First-principles data

crystal, symmetry, method, principal component of the electric field gradient at the ruthenium site [×10²¹ V/m²], Ru-site field-gradient asymmetry parameter, magnitude of the Ru quadrupole coupling constant [MHz], highest Ru NQR frequency [MHz]
tetragonal La5RuAg4, "P4/mmm, No. 123", r²SCAN, 0.78, 0.00, 8.69, 2.61